{"compound": "DyOF", "space_group": "R-3m", "system": "(0001) surface, 6.3 Å film", "method": "PBEsol", "electron work function [eV]": 4.52}
{"compound": "rhombohedral IrPt", "space_group": "R-3m, no. 166", "system": "(10-11) slab, film thickness 7.1 Å", "method": "PBEsol", "electron work function [eV]": 5.57}
{"compound": "tetragonal RhPt2Zn3", "space_group": "P4/mmm, no. 123", "system": "(1 0 1) slab, film thickness 11.4 Å", "method": "r2SCAN+SOC", "electron work function [eV]": 4.60}
{"compound": "Sn3Sb2As", "space_group": "I4/mmm", "system": "(110) surface, 12.0 Å film", "method": "HSE12", "remark": "doubtful", "electron work function [eV]": 4.67}
{"compound": "orthorhombic TaCoTe5", "space_group": "Cmcm, no. 63", "system": "two-dimensional (2D) nanosheet, 1 monolayer", "method": "r2SCAN+rVV10", "electron work function [eV]": 5.06}
{"compound": "tetragonal YNi2Sb2", "space_group": "P4/nmm, no. 129", "system": "(1 0 0) slab, film thickness 8.7 Å", "method": "LDA", "electron work function [eV]": 4.42}
{"compound": "monoclinic Sc6Sb5Se", "space_group": "C2/m, no. 12", "system": "(0 1 0) slab, film thickness 12.2 Å", "method": "HSE06", "electron work function [eV]": 4.11}
{"compound": "Hf3TiTe8", "system": "As_Te (next to 3 Hf) in a sheet, 1-in-24 replacement", "method": "LDA", "electron work function [eV]": 5.31}
{"compound": "V3W3Mo2", "space_group": "Immm", "system": "(010) surface, 4.4 Å film", "method": "r2SCAN", "electron work function [eV]": 4.67}
{"compound": "tetragonal CaMgGa3", "space_group": "I-4m2, no. 119", "system": "(1 0 0) slab, film thickness 6.3 Å", "method": "r2SCAN+D4", "remark": "doubtful: the cells may differ in a second way, such as a distortion that only some of them made, so their differences needn't come from the stated change", "electron work function [eV]": 3.99}
{"compound": "tetragonal Nb2Au", "space_group": "P4/nmm, no. 129", "system": "(1 0 0) slab, film thickness 8.4 Å", "method": "LDA", "electron work function [eV]": 3.62}
{"compound": "monoclinic CoTi2S4", "space_group": "C2/m, no. 12", "system": "(1 0 0) slab, film thickness 11.0 Å", "method": "HSE06", "remark": "doubtful", "electron work function [eV]": 2.85}
{"compound": "Ta2Rh2In", "system": "(001) thin film, around 8 Å in thickness, indices relative to the ordered structure's axes, outermost Ta exchanged for V", "method": "HSE06", "electron work function [eV]": 3.41}
{"compound": "tetragonal V2In", "space_group": "I4/mmm, no. 139", "system": "(1 1 0) slab, film thickness 8.9 Å", "method": "optB88-vdW", "electron work function [eV]": 4.70}
{"compound": "rhombohedral CrB2", "space_group": "R-3m, no. 166", "system": "(11-20) slab, film thickness 8.7 Å", "method": "r2SCAN", "remark": "doubtful", "electron work function [eV]": 5.14, "expt.": "CrB2 (P6/mmm): work function 3.36 eV"}
{"compound": "Mg5In4Al", "space_group": "P4/mmm", "system": "(101) surface, 9.4 Å film", "method": "HSE06", "electron work function [eV]": 3.84}